Simulation summary

Formula	Case	Functional	Remark	Initial-state C 1s binding-energy shift caused by the defect (one atom 3.0 Å from the defect's centre, the lower in value of 2 sorts there) [eV]	Initial-state C 1s binding-energy shift caused by the defect (one atom 3.0 Å from the defect's centre, the higher in value of 2 sorts there) [eV]	Initial-state Si 2p binding-energy shift caused by the defect (one atom 3.1 Å from the defect's centre, the lower in value of 2 sorts there) [eV]	Initial-state Si 2p binding-energy shift caused by the defect (one atom 3.1 Å from the defect's centre, the higher in value of 2 sorts there) [eV]	Initial-state C 1s binding-energy shift caused by the defect (one atom 3.1 Å from the defect's centre) [eV]	Initial-state Si 2p binding-energy shift caused by the defect (one atom 3.2 Å from the defect's centre) [eV]
SiO2 on 4H-SiC(11-20)	Si on C's site (charge 0; 2.0 Å into the 4H-SiC from the interface; nearest its centre are Si at 0.0 Å, C at 2.0 Å and Si at 2.2 Å) in a stack	PBEsol on HSE06 geometries	atoms' shifts narrowly missed their lab check; one small model of the interface	-0.41	-0.28	-0.08	0.42	0.12	0.12